{"compound": "CaCr2Se4", "space_group": "P2/m", "system": "neutral H at an interstitial site (H_i), 28-atom cell", "method": "DFT-LDA", "remark": "doubtful: the moment doesn't fit the electron count, so bands are partly filled on this k-mesh", "total magnetic moment per cell [μB]": 24.06, "largest local spin magnetic moment μ_spin [μB]": 3.276}
{"compound": "LaAgSb2", "space_group": "P4/nmm", "system": "(100)-oriented surface, 4.4 Å film", "method": "r2SCAN meta-GGA", "surface energy σ [J/m²]": 0.81}
{"compound": "TiIrCuAl", "space_group": "F-43m", "system": "(110) surface, 6.4 Å film", "method": "r2SCAN+D3(BJ)-ATM", "surface energy σ [J/m²]": 2.15}
{"compound": "Hf2Nb3C5", "space_group": "C2/m", "system": "Mo at the Nb position (Mo_Nb) (site 1 of 2), 1 in 9", "method": "r2SCAN+SOC", "remark": "doubtful: it includes the strain energy of another functional's geometry", "ΔE_sub [eV]": 1.40}
{"compound": "Co4PdNi", "space_group": "Amm2", "method": "r2SCAN meta-GGA", "net magnetization [Bohr magnetons per atom]": 1.41}
{"compound": "Mn3FeNi12", "space_group": "Cmmm", "system": "neutral Fe on the Mn site (Fe_Mn) (site 2 of 2), 32-atom cell, from the pure elements", "method": "HSE06 hybrid DFT", "remark": "doubtful: it includes the strain energy of another functional's geometry", "ΔEf [eV]": -0.23}
{"compound": "ZnIn5As5Sb", "space_group": "Fmm2", "system": "far pair", "method": "GGA-PBEsol", "remark": "doubtful: the reference from which the result counts may be unsound", "pair interaction energy (negative = attractive) [eV]": -0.085}
{"compound": "TiNbGa6", "space_group": "P4/mmm", "system": "Si at the Ga position (Si_Ga) (next to 8 Ga and 4 Nb), 1 in 24", "method": "HISS", "density of states within about 0.4 eV of the Fermi energy [states/eV per atom]": 0.173}